Task: estimate the r2SCAN result for NaAs (P2₁2₁2₁).
Answer: mass density 3.37 g/cc, E_compound − E_competing phases -23 meV per atom and cohesive energy Ec 2.49 eV atom⁻¹

Task: estimate the rev-vdW-DF2 result for OsReC (P6₃mc).
Answer: mass density 18.69 g/cc, E_compound − E_competing phases 231 meV per atom and Fermi-level density of states 0.41 per eV per atom

Q: What does r2SCAN give for Cu2ZrSe2S (C2/m)?
A: The mass density is 5.50 g/cc, the E_compound − E_competing phases is -5 meV per atom and the cohesive energy Ec is 4.52 eV atom⁻¹.

Task: estimate the r2SCAN result for Zn₂HgMgS₄ (I-42m).
Answer: mass density 4.62 g/cc, E_compound − E_competing phases 30 meV per atom and cohesive energy Ec 3.04 eV atom⁻¹

Task: estimate the r2SCAN result for Ag₃LiO₄ (P-43n).
Answer: mass density 6.78 g/cc, E_compound − E_competing phases 7 meV per atom, cohesive energy Ec 3.21 eV atom⁻¹ and Fermi-level density of states 0.48 per eV per atom

Task: estimate the r2SCAN result for In₃GeO₆ (Cmc2₁).
Answer: mass density 6.58 g/cc, E_compound − E_competing phases 134 meV per atom, cohesive energy Ec 4.46 eV atom⁻¹ and Fermi-level density of states 0.10 per eV per atom

Task: estimate the rev-vdW-DF2 result for PrNdSb2 (R-3m).
Answer: mass density 6.77 g/cc, E_compound − E_competing phases 0 meV per atom and Fermi-level density of states 0.15 per eV per atom

Task: estimate the PBEsol result for SrAlSi (P-6m2).
Answer: mass density 3.28 g/cc, E_compound − E_competing phases -33 meV per atom and Fermi-level density of states 0.42 per eV per atom